| Formula | Space group | System | Method | Remark | Substitution energy [eV] |
|---|---|---|---|---|---|
| Ta2Bi4O11 | P-1, #2 | Zn_Bi (site 3 of 4), substituted fraction x = 1/8 | DFT (r2SCAN) | - | 1.21 |
| Rh7Ta | Fm-3m, #225 | Ir_Rh (next to 12 Rh), substituted fraction x = 1/28 | PET-OMat-S (machine-learned potential) | - | -0.15 |
| As2Se3 | C2/m, #12 | arsenic-site vanadium (3-fold site), substituted fraction x = 1/12 | TPSS | doubtful: it includes the strain energy of another functional's geometry | -0.76 |
| L12 GaFe3 | Pm-3m, #221 | Bi_Ga, substituted fraction x = 1/8 | vdW-DF2 | doubtful: it includes the strain energy of another functional's geometry | 2.33 |
| delta′-Ti2N | I41/amd | Cd substituting for Ti, 1 in 20 | DFT (LDA) | doubtful: it includes the strain energy of another functional's geometry | 3.84 |
| Ti3Se2 | I4/mmm, #139 | Te_Se, substituted fraction x = 1/10 | DFT (r2SCAN) | doubtful: it includes the strain energy of another functional's geometry | 1.13 |
| AlGa6P4As3 | Imm2, #44 | Ge_P (site 2 of 4), substituted fraction x = 1/8 | DFT (r2SCAN) | - | 1.67 |
| Y6CuSe3S2 | C2/m | N substituting for S, 1 in 8 | DFT-PBEsol | - | 1.42 |
| Rh3ScY2 | P4/mmm, #123 | Mg_Sc, substituted fraction x = 1/4 | SevenNet-0 (machine-learned potential) | - | 1.08 |
| InNiLa | P31m, #157 | Mg_In, substituted fraction x = 1/9 | MACE-MPA-0 (machine-learned potential) | - | 0.58 |
| HgCd3S3Se | Cm, #8 | Au_Hg, substituted fraction x = 1/4 | hybrid DFT (HSE06) | doubtful: it includes the strain energy of another functional's geometry | 1.72 |
| V2InYO8 | I-4m2, #119 | Ti_V (site 2 of 2), substituted fraction x = 1/8 | DFT (r2SCAN) | - | 1.43 |
| sudovikovite (PtSe2) | - | In_Pt, substituted fraction x = 1/9 | PET-OMAD-S (machine-learned potential) | doubtful: it includes the strain energy of another functional's geometry | 0.49 |
| TiMo3N4 | P63/mmc | O substituting for N (next to 6 Mo), 1 in 16 | hybrid DFT (HSE06) | doubtful: it includes the strain energy of another functional's geometry | -1.19 |
| Ag2CdSiS4 | Pmn21 | Ga substituting for Si, 1 in 4 | AM05 | doubtful: it includes the strain energy of another functional's geometry | 0.83 |
| Mn3Cr2V | P4/mmm, #123 | W_Cr, substituted fraction x = 1/8 | DFT (LDA) | doubtful: it includes the strain energy of another functional's geometry | 0.30 |
| Sn2IrZr6 | P-62m, #189 | As_Sn, substituted fraction x = 1/6 | r²SCAN+SOC | doubtful: it includes the strain energy of another functional's geometry | -1.29 |
| Sr2Ag4SbAs3 | C222 | Ge substituting for As (8-fold site), 1 in 9 | BEEF-vdW | doubtful: it includes the strain energy of another functional's geometry | 0.24 |
| AlLa3BeS7 | P6_3, #173 | Sn_Al, substituted fraction x = 1/4 | AM05 | doubtful: it includes the strain energy of another functional's geometry | 2.67 |
| WC-type NbN | - | Ru_Nb, substituted fraction x = 1/18 | DFT (r2SCAN) | - | 3.84 |
| Hg3Te2Cl2 | I2_13, #199 | I_Te, substituted fraction x = 1/8 | DFT-PBEsol | doubtful | 0.56 |
| IrSc3O6 | R-3, #148 | Ca_Sc, substituted fraction x = 1/12 | DFT (LDA) | doubtful: it includes the strain energy of another functional's geometry | 2.05 |
| InScN2 | Pmc2_1, #26 | Ti_Sc, substituted fraction x = 1/8 | DFT (LDA) | doubtful: it includes the strain energy of another functional's geometry | 1.00 |
| Sr2HgP2 | Cmc21 | Sb substituting for P (8-fold site), 1 in 12 | r²SCAN+SOC | doubtful: it includes the strain energy of another functional's geometry | 0.31 |
| SnRh2Y | I4/mmm, #139 | Ga_Sn, substituted fraction x = 1/8 | AM05 | doubtful: it includes the strain energy of another functional's geometry | 0.09 |
| Ca3Cu2Ni2As4 | P-3m1 | Hf substituting for Ca (next to 6 As and 6 Cu), 1 in 9 | r²SCAN+rVV10 | doubtful: it includes the strain energy of another functional's geometry | 1.61 |
| Sn2Rh2Sr | Cmme, #67 | In_Sn (5-fold site), substituted fraction x = 1/12 | PET-MAD-S 1.6 (machine-learned potential) | - | 0.49 |
| ZrNb2Si2C5 | P3m1 | B substituting for Si (site 2 of 2), 1 in 8 | OFR2 | doubtful: it includes the strain energy of another functional's geometry | 2.31 |
| Sn3In3Au4 | P3m1, #156 | Cu_Au (site 1 of 4), substituted fraction x = 1/12 | DFT-PBEsol | - | 0.55 |
| Cu2HgSnTe4 | I-42m | Lu substituting for Sn, 1 in 4 | GAM | - | -0.71 |
| Heusler Ni2LiGe | - | Au_Ni, substituted fraction x = 1/16 | DFT (LDA) | doubtful: it includes the strain energy of another functional's geometry | 0.81 |
| Ga4InP4As | Imm2, #44 | Mg_Ga (site 3 of 4), substituted fraction x = 1/12 | hybrid DFT (HSE06) | doubtful: it includes the strain energy of another functional's geometry | 0.83 |